Calculated properties

Within r2SCAN, PdCu5Ga2 (Pbam) is found to have a shear elastic modulus of 45 GPa and an E of 123 GPa. calcite-type VBO3 (R-3c) (element: O, u: V 2) was studied in r2SCAN+U with 2 eV on V, where its formation energy of a surface O vacancy equals 4.40 eV. Within r2SCAN, C14 ScOs2 is found to have a shear elastic modulus of 66 GPa and an E of 183 GPa. CaY2Te4 (calcium yttrium telluride) (P2/m, #10) was studied in r2SCAN+rVV10, where its formation enthalpy equals -1.74 eV atom⁻¹. Within r2SCAN, an intermetallic Ti2W(10-10) slab (P-3m1, #164) is found to have a work function of 3.40 eV. BiScO4 (bismuth scandium oxide) (I41md, #109) was studied in HSE06, where its calculated energy band gap equals 1.35 eV. The (10-2) surface plane of Na2AgF4 (sodium silver fluoride) (P21/c, #14) was studied in the study of adsorption in HSE06+D4 (starting from r2SCAN's structures), where its energy of adsorption of CO from the D4-corrected HSE06 hybrid functional equals -0.20 eV. Within HSE06 with spin-orbit coupling where it matters, at 300 K, pyrochlore In2Ge2O7 is found to have a m*_DOS,e (HSE06) of 0.24 m₀. intermetallic Sc2Zr (C2/m, #12) was studied in r2SCAN+rVV10, where its crystal density equals 4.17 g cm⁻³, its E_hull (compound itself excluded from the hull) equals 8 meV atom⁻¹, its cohesive energy equals 4.80 eV atom⁻¹ and its N(EF) equals 0.81 per eV per atom. an intermetallic TiMnGa2(111) slab (P4/mmm, #123) was studied in r2SCAN (remark: on (111), C next to Ga and Ti, H to Ga, Mn and Ti), where its energy of dissociatively adsorbed CH4 with adjacent fragments, using the r²SCAN functional equals 0.59 eV. intermetallic LaSnBi (P4/nmm, #129) was studied in r2SCAN, where its total magnetic moment per atom equals 0.00 μB/atom. Within r2SCAN, Ba2Zr3Nb4O18 (barium zirconium niobium oxide) (P21/c, #14) is found to have a formation enthalpy of -3.29 eV atom⁻¹. Within r2SCAN, NiGaO3 (nickel gallium oxide) (P-1, #2) is found to have a formation enthalpy of -1.51 eV atom⁻¹. Within r2SCAN, intermetallic ZrNi3Ga2 (P63/mmc, #194) (remark: the magnetic order is undecided) is found to have a total magnetic moment per atom of 0.00 μB/atom. The (001) surface of Pd3Bi2S2 (C2/m) (slab: large) was studied in RPBE, where its RPBE ΔE_ads(*H) equals 0.57 eV, its ΔE_ads(OOH) at the RPBE level equals 3.855 eV and its RPBE adsorption energy difference ΔE_H − ΔE_OOH equals -3.28 eV. Within r2SCAN, a BaGe3O4(30-31) slab (P-62c, #190) (remark: may be polar) is found to have an E_surf of 0.60 J/m². Within G0W0@r2SCAN, before the exciton, ScInS3 (scandium indium sulfide) (I41/amd, #141) is found to have a calculated G0W0 band gap without excitonic effects of 2.83 eV. Within G0W0 with the Bethe-Salpeter equation (from r2SCAN), Sc3RhO6 (scandium rhodium oxide) (R-3, #148) is found to have a calculated Eg^opt (G0W0+BSE) of 2.28 eV, a lowest G₀W₀-BSE excitation energy at Q = 0 of 2.28 eV and a calculated exciton binding energy included in the optical gap of 1.56 eV. CuMg14AlO16 (Pmmm) was studied in r2SCAN, where its total magnetic moment per atom equals 0.00 μB/atom. Within r2SCAN, the (110) surface of GaAlSe3 (Cc) is found to have an E_surf of 0.45 J/m². Within r2SCAN, Hf3Zr2Al2Si2 (hafnium zirconium aluminum silicide) (P21/c, #14) is found to have a crystal density of 8.04 g cm⁻³, a cohesive energy of 5.88 eV atom⁻¹ and a N(EF) of 0.701 per eV per atom. The (010) surface plane of MnSn7O16 (manganese tin oxide) (Immm, #71) was studied in r2SCAN, where its ionization energy equals 7.35 eV. Sc7Mg5 (Cm) was studied in r2SCAN, where its formation enthalpy equals 0.00 eV atom⁻¹. Ba2HfTiO6 (barium hafnium titanium oxide) (P4mm, #99) was studied in HSE06, where its calculated minimum direct band gap equals 4.11 eV. BaSr(O2)2 (C2/m, #12) was studied in r2SCAN, where its cell volume per atom equals 16.1 Å^3/atom. SnGeO4 (P2/c, #13) was studied in HSE06, where its cell volume per atom equals 10.4 Å^3/atom. an intermetallic FeRu(201) slab (Pm-3m, #221) was studied in r2SCAN, where its E_surf equals 2.78 J/m². Within r2SCAN, a TlAg16B15Se32(110) slab (I-4, #82) is found to have an E_surf of 0.18 J/m². Within r2SCAN, tetragonal inverse spinel Zn2GeO4 is found to have a formation enthalpy of -1.75 eV atom⁻¹. Within r2SCAN, the (001) surface of HfZr4N (C2/c) is found to have an E_surf of 2.13 J/m². Within r2SCAN+rVV10, LiLa2Ge3 (lithium lanthanum germanide) (Fmmm, #69) is found to have a formation enthalpy of -0.85 eV atom⁻¹. Within band alignment in G0W0 (on r2SCAN's bands), a beta-Sr2SiO4(001) slab (remark: about 1.3 eV more on a face of like energy) is found to have an ionisation potential of the most stable crystal face from one-shot GW of 6.19 eV and an electron affinity χ at the G_0W_0 level of -1.39 eV.